Formula, Symmetry, Functional, c33 [GPa], c44 [GPa], νH, Longitudinal wave velocity of the polycrystalline aggregate [km/s], vt (polycrystal) [km/s], Debye characteristic temperature from elastic data [K]
tetragonal ordered ZnSn0.5Ge0.5N2, "I-4, No. 82", B3LYP, 229.4, 124.7, 0.262, 6.627, 3.762, 532.8
hexagonal CuNaSe, "P-6m2, No. 187", DFT (PBEsol), 47.23, 8.90, 0.306, 3.963, 2.097, 256.0